Computed values

TiV3O6 [R3m], Mg incorporated on the vanadium sublattice (site 1 of 3), 1 in 9 by DFT-PBEsol (remark: doubtful) → energy of substitution -0.20 eV
La9Al3N2 [P-3m1], Ga incorporated on the Al sublattice (site 2 of 2), 1 in 6 by DFT-PBEsol → energy of substitution -0.33 eV
Te4O9 [R-3], Zr incorporated on the Te sublattice (6-fold site), 1 in 8 by DFT (LDA) (remark: doubtful: it includes the strain energy of another functional's geometry) → energy of substitution -4.16 eV
hexagonal GaTe [P63/mmc], Cu substituting for Te, 1 in 16 by r2SCAN+rVV10 → energy of substitution 3.02 eV
Ga5AlN6 [Pmm2], Hg incorporated on the Ga sublattice (site 1 of 3), 1 in 20 by r2SCAN+D3(BJ)-ATM → energy of substitution 5.55 eV
NbSe2 [P63/mmc], Y substituting for Nb (site 2 of 2), 1 in 12 by r2SCAN+D3(BJ) → energy of substitution -0.75 eV
Sr2Pt5Ag5 [Pmmm], Al incorporated on the Pt sublattice (next to 5 Ag and 3 Pt), 1 in 10 by DFT-r2SCAN → energy of substitution -0.66 eV
Ta6GaSb [Pm-3], Mo incorporated on the Ta sublattice, 1 in 24 by MACE-MPA-0 (machine-learned potential) → energy of substitution -0.25 eV
TiZrTaSe6, Co incorporated on the Ti sublattice in a sheet, 1 in 4 by DFT-HSE06 (remark: doubtful: it includes the strain energy of another functional's geometry) → energy of substitution 3.00 eV
cinnabar (HgS), Sn incorporated on the S sublattice, 1 in 12 by rVV10 → energy of substitution 1.46 eV
gamma TiAl, Ba incorporated on the Ti sublattice, 1 in 16 by DFT-HSE06 → energy of substitution 4.46 eV
Al2Te2ClI [Cm], Si incorporated on the Al sublattice (next to 1 Cl), 1 in 12 by HSE06+D3(BJ) (remark: doubtful: it includes the strain energy of another functional's geometry) → energy of substitution 2.47 eV
Pt3In2 [P63/mmc], Ni incorporated on the Pt sublattice, 1 in 24 by DFT-HSE06 (remark: doubtful: it includes the strain energy of another functional's geometry) → energy of substitution 0.84 eV
two-layer pseudowollastonite (CaSiO3) [C2/c], Zn substituting for Si (site 2 of 2), 1 in 6 by DFT-HSE06 → energy of substitution 8.86 eV
SrHI, Se incorporated on the I sublattice in a sheet, 1 in 8 by SevenNet-l3i5 (machine-learned potential) → energy of substitution 0.79 eV
skutterudite SrRu4Sb12, Ga incorporated on the Sb sublattice, 1 in 24 by BEEF-vdW (remark: doubtful: it includes the strain energy of another functional's geometry) → energy of substitution 0.58 eV
CsRb3K2As2 [P3m1], Ge incorporated on the As sublattice (next to 1 Cs, 3 K and 7 Rb), 1 in 8 by MACE-MPA-0 (machine-learned potential) → energy of substitution 1.63 eV
Pd7ZnAs2Te2 [I4/mmm], Al incorporated on the As sublattice, 1 in 4 by DFT-HSE06 (remark: doubtful: it includes the strain energy of another functional's geometry) → energy of substitution 0.22 eV
C11b Cr2Al [I4/mmm], Nb incorporated on the Al sublattice, 1 in 9 by LAK (remark: doubtful: it includes the strain energy of another functional's geometry) → energy of substitution 0.74 eV
Na2Ga2GeSe6 [Fdd2], In incorporated on the Ge sublattice, 1 in 4 by r2SCAN+rVV10 → energy of substitution 0.30 eV
Ag7In [Fm-3m], Al incorporated on the In sublattice, 1 in 4 by DFT-HSE06 → energy of substitution 0.09 eV
Co3Si [P63/mmc], Pb substituting for Co, 1 in 18 by DFT (LDA) (remark: doubtful: it includes the strain energy of another functional's geometry) → energy of substitution 3.92 eV
Ta5Si3 [Fmmm], Bi incorporated on the Si sublattice (9-fold site), 1 in 12 by DFT-HSE06 → energy of substitution 5.24 eV
rhombohedral KNbO3 [R3m], Cs substituting for K, 1 in 9 by MACE-MPA-0+D3(BJ) (machine-learned potential) → energy of substitution 1.17 eV